[HSE06 on r2SCAN geometries] amorphous In-Ga-Zn oxide (In:Ga:Zn = 1:1:2), Zn atom (with a share of the trapped electrons; neighbours O at 1.99, 2.02 and 2.13 Å; nearest metal Zn at 2.50 Å; 1.62 Å from the defect) at an O vacancy (charge 0; the missing O was bonded to 1 In and 2 Zn; nearest metals Zn at 1.6 Å, Zn at 1.6 Å, In at 2.1 Å, Zn at 2.8 Å and In at 3.0 Å) (remark: such values missed their lab check; a learned potential made the glass): zinc-67 quadrupolar coupling C_Q = 15.0 MHz, quadrupolar asymmetry parameter η_Q = 0.71
[LAK on r2SCAN geometries] amorphous In-Ga-Zn oxide (In:Ga:Zn = 1:3:6), Zn atom (bonded to 4 O; 3.69 Å from the defect) at an O vacancy holding one H (charge +1; as H on metal; the missing O was bonded to 1 In, 1 Ga and 2 Zn; nearest metals Zn at 1.9 Å, Zn at 2.0 Å, Ga at 2.4 Å, In at 2.4 Å and Zn at 2.9 Å) (remark: such values missed their lab check; a learned potential made the glass): zinc-67 quadrupolar coupling C_Q = 20.3 MHz